DFT results

compound & space group & system & theory & remark & result & measured \\
\hline
monoclinic Ag3Fe2VO6 & C2/m & - & PBE+U & - & mean atomic volume 12.9 A^3/atom & - \\
trigonal TaSbCl & P3m1 & - & PBE+D3(BJ) & - & density of electronic states g(E) within roughly 0.2 eV on either side of the Fermi level 0.427 states/eV per atom; mean Fermi velocity ⟨v_F⟩ 5.290 10⁵ m/s & - \\
BaCl2 & P-62m & -2% uniaxial strain along [0001] & GGA-PBEsol & - & static relative permittivity 10.4 & unstrained BaCl2 (Pnma): static permittivity = 11.4 (298 K, at 60 MHz) \\
orthorhombic NbWGe2Si2 & Amm2 & - & r²SCAN & - & D_calc 8.947 g/cm^3; mean distance to the closest neighbouring atom 2.672 angstrom; length of lattice vector a 4.665 angstrom; cell length b 4.665 angstrom; unit-cell parameter c 8.157 angstrom; mean bond length between the Nb site and its 10 nearest neighbours 2.699 angstrom & - \\
monoclinic ZrI4 & C2/c & (001) biaxial strain, ε_∥ = -2.25%, ε_⊥ = 0 & PBE0@PBE & - & theoretical VBM–CBM gap 3.28 eV & - \\
monoclinic Sr2SeSO2 & Cc & (001) biaxial strain, ε_∥ = +3%, ε_⊥ = 0 & PBE+D4 & doubtful & directional harmonic mean hole mass ⟨1/m_h*⟩⁻¹ 1.667 m_e & - \\
Gd2CoTiO6 & Fm-3m & - & GGA-PBEsol & - & N(E_F) 1.039 states/eV per atom; electron spin polarization in an energy window around E_F -61.44 %; max. atomic spin moment m_s 6.719 μB & - \\
monoclinic In4AlSb5 & Cm & - & GGA-PBEsol & - & ΔH_f -0.08 eV per atom & - \\
monoclinic Cd2ZnCl6 & C2/m & (010) biaxial strain, ε_∥ = +1.6%, ε_⊥ = 0 & PBE+D3(BJ) & - & energy relative to the unstrained structure 1.526 meV/atom; mean biaxial stress (tension positive) 0.773 GPa & - \\
hexagonal WO2 & P63/mmc & - & PBE+D3(BJ) & - & bulk modulus K 110 GPa & - \\
AlCu & R-3m & -1.2% uniaxial strain along [0001] & PET-OMat-S (machine-learned potential) & without LO-TO splitting & top zone-centre optical mode 308 1/cm & - \\
orthorhombic WTaIrPt & Pmm2 & - & GGA-PBE & - & mean atomic volume 15.8 A^3/atom & - \\